At the HSE06 level, a Sb_{Si} center in Heusler Co2FeSi (substitution level 1/8) shows a N(E) within ~0.4 eV of EF of 0.114 states/eV per atom, a net μ_spin per cell of 49 μB and a maximum local spin moment of 3.344 μB. At the r²SCAN level, a neutral S vacancy (site 2 of 3) in a sheet of Bi5SbS3Te6 (30-atom cell) shows a geometric thickness (center to center of the outermost atoms) of 7.722 Å, an average outward displacement of the defect's nearest neighbors of -0.094 Å and a largest displacement of a host atom of 0.561 Å. At the PBEsol level, an Al_{In}^× center in ordered In0.5Al0.5P0.75As0.25 (Fmm2) (supercell of 32 atoms) shows a computed largest gap near EF of 1.300 eV and a computed highest occupied to lowest unoccupied eigenvalue gap of 1.300 eV. According to PBEsol, the (10-10) surface plane of Hf2Co3Al (P6_3/mmc) (13.0 Å thick film) has a WF of 3.97 eV. According to HSE06, a slab cut parallel to the (010) plane of Hf4O (t ≈ 14 Å, outermost Hf atoms replaced with Ti) has a N(E) within ~0.2 eV of EF of 0.352 states/eV per atom, an electron spin polarization in an energy window around EF of -10.99 % and a maximum local spin moment of 1.134 μB. According to HSE06, the (001) surface plane of Mg5In6Al (Immm) (20.4 Å thick film) has a WF of 3.93 eV. At the LDA level, IrGe2 (Fm-3m) shows a N(E) within ~0.4 eV of EF of 0.449 states/eV per atom. At the PBEsol level, the (110) surface plane of ordered MgZr0.5Ti0.5 (P4mm) (10.5 Å thick film) shows a computed band gap of 0.00 eV. According to r²SCAN, a sheet of MnSeF (P3m1) (3 layers) (remark: doubtful) has a WF of 5.60 eV. At the LDA level, Hf substituting for Ga in alpha-AgGaO2 (R-3m) (25% Hf) shows a computed largest gap near EF of 0.644 eV and a computed highest occupied to lowest unoccupied eigenvalue gap of 0.000 eV. Experiment gives undoped AgGaO2 (α, delafossite, R-3m) a band gap of 2.38 eV. According to MACE-MPA-0 (machine-learned potential), the (100) surface of Au13Cu2 (P-1) (9.9 Å film) has a γ_surf of 0.84 J/m². At the MACE-MPA-0 (machine-learned potential) level, Au substituting for Sn in PbSnS2 (P-1) (1 in 8) shows a ΔE_sub of 0.86 eV.